TaMoS2Se2 (space group Cm), sheet, 1 layer | MS2 | mean density of states in a window of roughly ±0.2 eV centred on E$_{F}$ 0.505 states/eV per atom
CaGa$_{2}$, slab model of the (10$\bar{1}$0) surface, roughly 8 Å in thickness, outermost Ga sites occupied by In | LDA (remark: doubtful) | mean density of states in a window of roughly ±0.2 eV centred on E$_{F}$ 0.546 states/eV per atom
InBi(001) slab (space group No. 129), 19.6 Å slab | PBEsol (remark: doubtful) | mean density of states in a window of roughly ±0.2 eV centred on E$_{F}$ 0.331 states/eV per atom
hexagonal close-packed Pd(10$\bar{1}$0) slab, 9.4 Å slab | PBEsol (remark: doubtful: the cells may differ in a second way, such as a distortion that only some of them made, so their differences needn't come from the stated change) | mean density of states in a window of roughly ±0.2 eV centred on E$_{F}$ 1.725 states/eV per atom
Ba$_{2}$SrPt$_{3}$Sb$_{3}$(10$\bar{1}$0) slab (space group No. 155), 6.8 Å slab | PBEsol | mean density of states in a window of roughly ±0.2 eV centred on E$_{F}$ 0.423 states/eV per atom
ordered Zr$_{0.5}$Ti$_{0.5}$Si$_{2}$ (space group No. 38) | AM05 | mean density of states in a window of roughly ±0.2 eV centred on E$_{F}$ 0.231 states/eV per atom
ordered Hf$_{0.5}$Zr$_{0.5}$SeTe (space group No. 10) | LDA | mean density of states in a window of roughly ±0.2 eV centred on E$_{F}$ 0.176 states/eV per atom
PtCoOSe(11$\bar{2}$0) slab (space group No. 160), 9.2 Å slab | PBE | mean density of states in a window of roughly ±0.2 eV centred on E$_{F}$ 0.850 states/eV per atom
Nb$_{4}$CoSi(101) slab (space group No. 124), 7.7 Å slab | PBEsol | mean density of states in a window of roughly ±0.2 eV centred on E$_{F}$ 1.087 states/eV per atom
TiPdSi$_{2}$(010) slab (space group No. 31), 11.8 Å slab | PW91 | mean density of states in a window of roughly ±0.2 eV centred on E$_{F}$ 0.628 states/eV per atom
TiIrSi$_{2}$, slab model of the (010) surface, thickness: approx. 9 Å, indexing: ordered cell | r2SCAN | mean density of states in a window of roughly ±0.2 eV centred on E$_{F}$ 0.619 states/eV per atom
ordered GaP$_{0.5}$Sb$_{0.5}$ (space group No. 160) | r2SCAN+D3(BJ)-ATM | mean density of states in a window of roughly ±0.2 eV centred on E$_{F}$ 0.015 states/eV per atom